r2SCAN+rVV10 on rev-vdW-DF2 geometries gives an ordered monolayer of the amine C18H39N (R-NH2 → RNH2*, R = octadecyl) on clean Cu(100) (coverage 5.26 molecules nm⁻², 2 per surface cell) (remark: not checked against measurements; not every molecule is bonded to the surface) an energy change per molecule on reaction of the gas with the uncoated surface (negative if energy is released) of -2.25 eV.

rev-vdW-DF2 gives an ordered monolayer of the thiol C11H24OS (R-SH → RS* + H*, R = 11-hydroxyundecyl, H* on a surface anion) on bare α-Al2O3(0001) (2.56 molecules per nm², 1 per cell) (remark: not checked against measurements) an energy change per molecule on reaction of the gas with the uncoated surface (negative if energy is released) of -2.25 eV and an areal reaction energy ΔE/A (uncoated surface and gas as reference, ΔE < 0 favorable) of -5.7 eV/nm².